Relaxed structures from a DFT study of P substituting for Sc at the coincidence interface of Al3Sc(111) with N-terminated TiN(111)

They can include metastable forms and reference structures, such as a clean host or a free molecule. Learned potentials proposed many of the starting structures, and made any amorphous part.

A periodic cell (Al54N48PSc17Ti36), relaxed in r2SCAN with the first 36 atoms held:
156
Lattice="8.6688 5.0049 0 -8.6688 5.0049 0 2.8896 -1.6683 21.8474" pbc="T T T"
Ti 1.438 -0.829 17.757
Ti -2.889 1.67 17.79
Ti -0.014 1.67 17.79
Ti 2.89 1.67 17.79
Ti 5.765 1.67 17.79
Ti -4.341 4.185 17.79
Ti -1.451 4.177 17.757
Ti 1.438 4.185 17.79
Ti 4.328 4.176 17.757
Ti 7.218 4.185 17.79
Ti 0.001 6.675 17.79
Ti 2.876 6.675 17.79
N 0.024 -0.012 19.089
N 2.853 -0.012 19.089
N -1.451 2.543 19.089
N 4.328 2.543 19.089
N -2.866 4.993 19.089
N -0.037 4.993 19.089
N 2.913 4.993 19.089
N 5.742 4.993 19.089
N 1.438 7.548 19.089
N -4.341 2.508 19.23
N 1.438 2.508 19.23
N 7.218 2.508 19.23
Al 1.438 0.788 20.223
Al -5.83 3.368 20.223
Al -2.852 3.368 20.223
Al -0.051 3.368 20.223
Al 2.928 3.368 20.223
Al 5.728 3.368 20.223
Al 8.707 3.368 20.223
Al -1.451 5.793 20.223
Al 4.328 5.793 20.223
Sc -1.451 0.84 20.412
Sc 4.328 0.84 20.412
Sc 1.438 5.845 20.412
Sc -1.454 0.84 0.821
Al 1.436 0.827 0.838
Al -5.796 3.348 0.839
Al -2.889 3.348 0.841
Al -0.019 3.348 0.837
Al 2.889 3.347 0.838
Al 5.764 3.348 0.836
Sc -4.342 5.844 0.828
Al -1.451 5.833 0.838
Sc 1.438 5.844 0.821
Al 4.327 5.835 0.837
Al 0.004 8.353 0.839
Al -2.892 1.672 3.208
Al -0.018 1.668 3.206
Al 2.879 1.673 3.211
Al -4.343 4.177 3.225
Sc -1.45 4.174 3.193
Al 1.438 4.181 3.204
Sc 4.327 4.178 3.175
Al 7.216 4.182 3.203
Al -2.895 6.678 3.21
Al 0.004 6.671 3.207
Al 2.876 6.677 3.209
Sc 1.434 9.179 3.193
Al -0.006 0.009 5.571
Al -1.468 2.502 5.572
Sc 1.407 2.512 5.566
Al 4.326 2.464 5.572
Al -5.747 5.036 5.623
Al -2.939 5.038 5.623
Al -0.007 5.015 5.57
Al 2.874 4.998 5.552
Al 5.779 4.999 5.551
Sc -1.421 7.519 5.563
Al 1.453 7.507 5.573
Sc 4.327 7.488 5.586
Al 1.526 0.835 7.929
Al 0.012 3.311 7.949
Al 2.886 3.266 7.894
Al 5.766 3.27 7.89
Al -5.729 3.401 7.941
Al -2.953 3.403 7.938
Al -1.543 5.84 7.928
Sc 1.448 5.824 7.943
Sc 7.209 5.824 7.942
Al 4.327 5.852 7.937
Al -0.028 8.314 7.947
P 4.34 1.229 8.588
Sc -1.427 4.161 10.214
Sc 4.326 4.174 10.2
Sc 1.412 9.166 10.214
Al -0.045 1.645 10.384
Al 2.86 1.682 10.45
Al -4.342 4.169 10.368
Al 1.441 4.23 10.395
Al 7.214 4.231 10.396
Al 0.033 6.649 10.386
Al 2.842 6.649 10.392
Al 5.813 6.648 10.395
Al -2.873 6.686 10.455
N 1.421 2.523 11.428
N 7.235 2.523 11.427
N 4.328 7.501 11.409
N -0.039 0.029 11.537
N 2.926 0.031 11.468
N -1.455 2.469 11.53
N 4.328 2.482 11.521
N -2.939 5.034 11.471
N 0.025 5.035 11.537
N 2.853 5.027 11.535
N 5.802 5.028 11.533
N 1.442 7.474 11.531
Ti 1.439 0.829 12.835
Ti 4.327 0.839 12.843
Ti -0.012 3.345 12.834
Ti 8.668 3.345 12.833
Ti -5.792 3.355 12.823
Ti -2.889 3.356 12.821
Ti 2.893 3.353 12.841
Ti 5.764 3.353 12.842
Ti -1.453 5.835 12.836
Ti 4.328 5.841 12.829
Ti -1.45 0.844 12.863
Ti 1.436 5.849 12.863
N 1.439 -0.829 14.053
N -2.902 1.681 14.064
N -0.001 1.678 14.068
N 2.878 1.677 14.064
N 5.777 1.677 14.064
N -4.341 4.171 14.059
N -1.452 4.176 14.053
N 1.438 4.172 14.069
N 4.328 4.182 14.056
N 7.218 4.172 14.07
N -0.013 6.683 14.069
N 2.888 6.686 14.063
Ti -0.005 0.008 15.31
Ti 2.886 0.007 15.308
Ti -4.341 2.509 15.307
Ti -1.454 2.512 15.31
Ti 1.437 2.509 15.313
Ti 4.328 2.506 15.306
Ti 7.219 2.509 15.314
Ti -2.899 5.012 15.308
Ti -0.009 5.012 15.309
Ti 2.884 5.01 15.313
Ti 5.772 5.01 15.314
Ti 1.441 7.517 15.31
N -1.451 0.841 16.568
N 1.44 0.847 16.554
N 4.328 0.841 16.57
N -5.778 3.341 16.554
N -2.903 3.34 16.555
N -0.001 3.34 16.555
N 2.878 3.339 16.555
N 5.778 3.339 16.555
N 8.657 3.34 16.554
N 1.438 5.846 16.568
N -1.452 5.852 16.555
N 4.328 5.854 16.555

A periodic cell (Al54N48PSc17Ti36), relaxed in r2SCAN with the first 36 atoms held:
156
Lattice="8.6688 5.0049 0 -8.6688 5.0049 0 2.8896 -1.6683 21.8474" pbc="T T T"
Ti 1.438 -0.829 17.757
Ti -2.889 1.67 17.79
Ti -0.014 1.67 17.79
Ti 2.89 1.67 17.79
Ti 5.765 1.67 17.79
Ti -4.341 4.185 17.79
Ti -1.451 4.177 17.757
Ti 1.438 4.185 17.79
Ti 4.328 4.176 17.757
Ti 7.218 4.185 17.79
Ti 0.001 6.675 17.79
Ti 2.876 6.675 17.79
N 0.024 -0.012 19.089
N 2.853 -0.012 19.089
N -1.451 2.543 19.089
N 4.328 2.543 19.089
N -2.866 4.993 19.089
N -0.037 4.993 19.089
N 2.913 4.993 19.089
N 5.742 4.993 19.089
N 1.438 7.548 19.089
N -4.341 2.508 19.23
N 1.438 2.508 19.23
N 7.218 2.508 19.23
Al 1.438 0.788 20.223
Al -5.83 3.368 20.223
Al -2.852 3.368 20.223
Al -0.051 3.368 20.223
Al 2.928 3.368 20.223
Al 5.728 3.368 20.223
Al 8.707 3.368 20.223
Al -1.451 5.793 20.223
Al 4.328 5.793 20.223
Sc -1.451 0.84 20.412
Sc 4.328 0.84 20.412
Sc 1.438 5.845 20.412
Sc -1.452 0.848 0.818
Al 1.441 0.829 0.828
Al -5.8 3.354 0.826
Al -2.887 3.354 0.83
Al -0.016 3.354 0.83
Al 2.896 3.355 0.829
Al 5.763 3.357 0.833
Sc -4.338 5.85 0.815
Al -1.452 5.839 0.83
Al 4.325 5.834 0.828
Sc 1.433 5.851 0.814
Al 0.002 8.362 0.834
Al -2.893 1.679 3.188
Al -0.01 1.679 3.187
Al 2.896 1.678 3.181
Sc -7.229 4.187 3.183
Al -4.342 4.193 3.189
Sc -1.452 4.192 3.17
Al 1.438 4.192 3.189
Sc 4.326 4.188 3.184
Al 7.217 4.194 3.204
Al -2.897 6.693 3.192
Al -0.007 6.694 3.192
Al 2.87 6.684 3.179
Al -1.451 2.515 5.506
Sc 1.462 2.508 5.528
Al 4.343 2.517 5.544
Al -5.783 5.027 5.543
Al -2.9 5.03 5.545
Al -0.006 5.03 5.547
Al 2.878 5.026 5.542
Al 1.421 7.523 5.543
Sc 4.301 7.513 5.526
Al -0.017 0.019 5.561
Al 5.782 5.024 5.561
Sc -1.452 7.517 5.574
Al -3.096 3.378 7.765
Al 0.189 3.382 7.772
Al 1.431 0.876 7.933
Al -5.811 3.376 7.916
Al 2.909 3.375 7.913
Al 5.804 3.363 7.921
Sc -4.384 5.906 7.928
Sc 1.482 5.905 7.928
Al 4.334 5.879 7.933
Al -0.04 8.368 7.919
Sc -1.452 0.92 7.962
Al -1.451 5.821 8.021
P -1.459 3.644 9.341
Sc -7.241 4.197 10.224
Sc 4.336 4.198 10.223
Al 2.909 1.672 10.391
Al 7.216 4.217 10.409
Al -4.25 4.275 10.421
Al 1.347 4.276 10.422
Al -2.918 6.581 10.423
Al 0.014 6.58 10.425
Al 2.856 6.678 10.389
Al -2.788 1.694 10.462
Al -0.115 1.694 10.462
N -4.307 2.538 11.338
N 1.405 2.538 11.337
N 7.217 2.487 11.368
N 2.914 0.04 11.508
N 4.324 2.478 11.514
N 2.852 5.044 11.51
N 5.81 5.021 11.539
N 8.624 5.021 11.54
N 1.442 7.482 11.514
N -2.944 5.045 11.614
N 0.041 5.044 11.613
N -1.451 2.418 11.697
Ti 1.43 0.834 12.837
Ti 5.76 3.329 12.837
Ti 8.676 3.33 12.837
Ti -5.784 3.359 12.823
Ti -2.864 3.364 12.819
Ti -0.04 3.363 12.82
Ti 2.881 3.36 12.823
Ti -1.452 5.799 12.8
Ti 4.335 5.841 12.837
Ti 4.289 0.862 12.874
Ti 7.217 5.791 12.909
Ti 1.475 5.866 12.875
N 1.439 -0.828 14.052
N -2.902 1.676 14.075
N -0.002 1.676 14.075
N 2.863 1.688 14.073
N 5.777 1.671 14.063
N 7.217 4.143 14.084
N -4.34 4.174 14.063
N -1.452 4.177 14.059
N 1.437 4.174 14.063
N 4.326 4.177 14.051
N -0.012 6.676 14.063
N 2.902 6.694 14.072
Ti 2.88 0.008 15.311
Ti -1.451 2.507 15.311
Ti 1.446 2.505 15.317
Ti 4.319 2.509 15.311
Ti 7.218 2.513 15.321
Ti -2.898 5.013 15.305
Ti -0.004 5.013 15.305
Ti 2.886 5.014 15.312
Ti 5.772 5.002 15.322
Ti 8.663 5.002 15.32
Ti 1.447 7.515 15.309
Ti 4.319 7.509 15.318
N -1.451 0.838 16.571
N 1.437 0.848 16.557
N 4.327 0.84 16.569
N -5.779 3.342 16.558
N -2.903 3.34 16.557
N 0.001 3.34 16.556
N 2.877 3.342 16.558
N 5.776 3.334 16.559
N 8.659 3.334 16.558
N -1.451 5.85 16.556
N 1.439 5.846 16.568
N 4.329 5.852 16.558

A slab (Al54N48PSc17Ti36), relaxed in r2SCAN with the first 36 atoms held:
156
Lattice="8.6688 5.0049 0 -8.6688 5.0049 0 0 0 33.49" pbc="T T F"
Ti -2.889 1.67 12.505
Ti -0.014 1.67 12.505
Ti 2.89 1.67 12.505
Ti -7.231 4.176 12.472
Ti -4.341 4.185 12.505
Ti -1.452 4.176 12.472
Ti 1.438 4.185 12.505
Ti 4.328 4.176 12.472
Ti 7.217 4.185 12.505
Ti -2.904 6.675 12.505
Ti 0.001 6.675 12.505
Ti 2.876 6.675 12.505
N -1.452 2.543 13.804
N 4.328 2.543 13.804
N -8.645 4.993 13.804
N -5.816 4.993 13.804
N -2.866 4.993 13.804
N -0.037 4.993 13.804
N 2.913 4.993 13.804
N 5.742 4.993 13.804
N 1.438 7.548 13.804
N -4.341 2.508 13.945
N 1.438 2.508 13.945
N -1.451 7.513 13.945
Al -5.83 3.368 14.939
Al -2.852 3.368 14.939
Al -0.051 3.368 14.939
Al 2.928 3.368 14.939
Al 5.728 3.368 14.939
Al -7.231 5.793 14.939
Al -1.451 5.793 14.939
Al 4.328 5.793 14.939
Al 0.038 8.373 14.939
Sc -1.452 0.84 15.127
Sc -4.341 5.845 15.127
Sc 1.438 5.845 15.127
N -0.006 0.004 6.502
N -4.341 2.507 6.503
N -1.451 2.507 6.502
N 1.439 2.507 6.503
N 4.328 2.507 6.502
N -5.786 5.009 6.502
N -2.896 5.009 6.502
N -0.006 5.009 6.502
N 2.884 5.009 6.502
N 5.773 5.009 6.502
N -1.451 7.512 6.503
N 1.439 7.512 6.502
Ti -1.451 0.839 7.33
Ti 1.439 0.838 7.332
Ti -5.786 3.341 7.332
Ti -2.895 3.341 7.332
Ti -0.006 3.341 7.332
Ti 2.884 3.341 7.332
Ti 5.773 3.341 7.332
Ti -4.341 5.843 7.33
Ti -1.451 5.843 7.332
Ti 1.439 5.843 7.33
Ti 4.328 5.843 7.332
Ti -0.006 8.346 7.332
N -2.896 1.673 8.868
N -0.007 1.673 8.868
N 2.884 1.673 8.868
N -7.23 4.176 8.867
N -4.341 4.176 8.868
N -1.451 4.176 8.867
N 1.439 4.176 8.868
N 4.328 4.176 8.867
N 7.218 4.176 8.868
N -2.896 6.678 8.868
N -0.006 6.678 8.868
N 2.883 6.678 8.868
Ti -0.008 0.007 10.025
Ti -4.34 2.508 10.033
Ti -1.451 2.506 10.025
Ti 1.439 2.508 10.033
Ti 4.328 2.506 10.025
Ti -5.783 5.011 10.025
Ti -2.897 5.012 10.025
Ti -0.004 5.011 10.025
Ti 2.881 5.012 10.025
Ti 5.775 5.011 10.025
Ti -1.451 7.513 10.033
Ti 1.439 7.511 10.025
N -1.451 0.84 11.29
N 1.438 0.844 11.277
N -5.782 3.34 11.276
N -2.9 3.34 11.276
N -0.003 3.34 11.276
N 2.879 3.34 11.277
N 5.777 3.34 11.276
N -4.341 5.845 11.29
N -1.451 5.849 11.277
N 1.438 5.845 11.29
N 4.328 5.849 11.277
N -0.01 8.345 11.277
Al -2.905 1.68 17.402
Al 0.003 1.681 17.405
Al 2.876 1.68 17.409
Sc -7.23 4.18 17.386
Al -4.341 4.166 17.399
Sc -1.451 4.179 17.382
Al 1.438 4.167 17.403
Sc 4.329 4.176 17.381
Al -2.886 6.687 17.4
Al -0.017 6.689 17.399
Al 2.894 6.688 17.396
Al -1.451 9.17 17.399
Sc -4.345 2.511 19.748
Al -0.005 0.006 19.776
Al -1.454 2.511 19.77
Sc 1.436 2.508 19.768
Al 4.33 2.508 19.773
Al -5.789 5.01 19.784
Al -2.899 5.011 19.767
Al -0.011 5.011 19.765
Al 2.884 5.01 19.76
Al 5.771 5.01 19.763
Sc -1.449 7.517 19.751
Al 1.438 7.527 19.771
Al -2.891 3.338 22.118
Al -0.009 3.349 22.128
Al 5.77 3.332 22.121
Al -5.8 3.354 22.138
Al 2.889 3.358 22.122
Al -1.449 5.845 22.12
Al 4.322 5.841 22.107
Sc 7.215 5.841 22.131
Sc 1.436 5.852 22.105
Al 0.011 8.364 22.14
Al 1.434 0.844 22.177
Sc -4.348 5.837 22.153
Sc -1.462 4.179 24.447
Sc 4.365 4.191 24.444
Al -2.87 1.657 24.484
Sc -7.212 4.18 24.532
Al -4.334 4.184 24.54
Al 1.442 4.18 24.541
Al 7.24 4.197 24.524
Al -2.925 6.659 24.518
Al 0.021 6.664 24.505
Al 2.855 6.65 24.498
Al -0.001 1.716 24.604
Al 2.873 1.747 24.555
P 1.671 1.487 26.76
Al -1.513 2.457 26.823
Al 0.04 5.018 26.831
Al 2.835 4.972 26.819
Sc 4.343 7.41 26.792
Sc -1.457 7.47 26.816
Al -4.331 7.49 26.863
Al -2.888 4.958 26.981
Al 5.79 4.973 26.993
Al 1.446 7.398 27.009
Al -0.141 9.905 26.971
Al -5.602 4.694 27.123

A slab (Al54N48PSc17Ti36), relaxed in r2SCAN with the first 36 atoms held:
156
Lattice="8.6688 5.0049 0 -8.6688 5.0049 0 0 0 33.49" pbc="T T F"
Ti -2.889 1.67 12.505
Ti -0.014 1.67 12.505
Ti 2.89 1.67 12.505
Ti -7.231 4.176 12.472
Ti -4.341 4.185 12.505
Ti -1.452 4.176 12.472
Ti 1.438 4.185 12.505
Ti 4.328 4.176 12.472
Ti 7.217 4.185 12.505
Ti -2.904 6.675 12.505
Ti 0.001 6.675 12.505
Ti 2.876 6.675 12.505
N -1.452 2.543 13.804
N 4.328 2.543 13.804
N -8.645 4.993 13.804
N -5.816 4.993 13.804
N -2.866 4.993 13.804
N -0.037 4.993 13.804
N 2.913 4.993 13.804
N 5.742 4.993 13.804
N 1.438 7.548 13.804
N -4.341 2.508 13.945
N 1.438 2.508 13.945
N -1.451 7.513 13.945
Al -5.83 3.368 14.939
Al -2.852 3.368 14.939
Al -0.051 3.368 14.939
Al 2.928 3.368 14.939
Al 5.728 3.368 14.939
Al -7.231 5.793 14.939
Al -1.451 5.793 14.939
Al 4.328 5.793 14.939
Al 0.038 8.373 14.939
Sc -1.452 0.84 15.127
Sc -4.341 5.845 15.127
Sc 1.438 5.845 15.127
N -0.006 0.004 6.502
N -4.341 2.507 6.503
N -1.451 2.507 6.502
N 1.439 2.507 6.503
N 4.328 2.507 6.502
N -5.786 5.009 6.502
N -2.896 5.009 6.502
N -0.006 5.009 6.502
N 2.884 5.009 6.502
N 5.773 5.009 6.502
N -1.451 7.512 6.503
N 1.439 7.512 6.502
Ti -1.451 0.839 7.33
Ti 1.439 0.838 7.332
Ti -5.786 3.341 7.332
Ti -2.895 3.341 7.332
Ti -0.006 3.341 7.331
Ti 2.884 3.341 7.332
Ti 5.773 3.341 7.331
Ti -4.341 5.843 7.33
Ti -1.451 5.843 7.332
Ti 1.439 5.843 7.33
Ti 4.328 5.843 7.332
Ti -0.006 8.346 7.332
N -2.896 1.673 8.867
N -0.007 1.673 8.868
N 2.884 1.673 8.868
N -7.23 4.176 8.866
N -4.341 4.176 8.868
N -1.451 4.176 8.866
N 1.439 4.176 8.868
N 4.328 4.176 8.866
N 7.218 4.176 8.868
N -2.896 6.678 8.868
N -0.006 6.678 8.868
N 2.883 6.678 8.868
Ti -0.008 0.007 10.024
Ti -4.341 2.508 10.033
Ti -1.451 2.506 10.025
Ti 1.439 2.508 10.033
Ti 4.328 2.506 10.025
Ti -5.783 5.011 10.025
Ti -2.897 5.012 10.024
Ti -0.004 5.011 10.025
Ti 2.881 5.012 10.025
Ti 5.775 5.011 10.025
Ti -1.451 7.513 10.033
Ti 1.439 7.511 10.025
N -1.451 0.84 11.29
N 1.438 0.844 11.277
N -5.782 3.34 11.276
N -2.9 3.339 11.277
N -0.002 3.34 11.276
N 2.879 3.34 11.277
N 5.777 3.34 11.276
N -4.341 5.845 11.29
N -1.451 5.849 11.277
N 1.438 5.845 11.29
N 4.328 5.849 11.277
N -0.01 8.345 11.277
Al -2.907 1.684 17.403
Al 0.003 1.685 17.401
Al 2.872 1.684 17.399
Sc -7.231 4.18 17.385
Al -4.342 4.166 17.401
Sc -1.452 4.178 17.394
Al 1.437 4.166 17.4
Sc 4.327 4.18 17.385
Al -2.887 6.687 17.398
Al -0.016 6.687 17.4
Al 2.893 6.689 17.397
Al -1.452 9.169 17.394
Sc -1.453 7.526 19.731
Al -0.007 0.017 19.766
Sc -4.35 2.512 19.754
Al -1.454 2.523 19.793
Sc 1.443 2.51 19.753
Al 4.332 2.515 19.77
Al -5.793 5.009 19.771
Al -2.896 5.015 19.779
Al -0.01 5.015 19.78
Al 2.883 5.01 19.77
Al 5.767 5.022 19.767
Al 1.431 7.519 19.771
Al 1.421 0.849 22.15
Al 5.775 3.341 22.121
Sc -4.373 5.846 22.116
Al -1.454 5.798 22.145
Sc 1.461 5.845 22.117
Sc 7.212 5.841 22.125
Al -0.016 8.348 22.122
Al -5.787 3.348 22.154
Al 2.876 3.348 22.152
Al -2.868 3.376 22.2
Al -0.041 3.374 22.197
Al 4.336 5.854 22.15
Al -2.972 6.712 24.431
Al 0.054 6.71 24.432
Al -2.862 1.737 24.537
Al -0.056 1.738 24.537
Al -4.257 4.186 24.547
Al 1.343 4.185 24.547
Sc 4.336 4.178 24.494
Al 7.211 4.239 24.514
Sc 1.417 9.182 24.497
Al -5.754 6.642 24.558
Al 2.838 6.641 24.558
P -1.465 5.074 25.312
Sc -1.461 7.482 26.755
Al -0.054 0.052 26.949
Sc 1.454 2.492 26.858
Sc 4.293 7.496 26.857
Al -1.461 2.581 26.952
Al -5.785 5.003 26.99
Al 2.866 5 26.985
Al 5.798 5.057 26.954
Al -4.352 7.472 26.994
Al 1.432 7.467 26.991
Al -2.975 5.017 27.307
Al 0.051 5.017 27.301
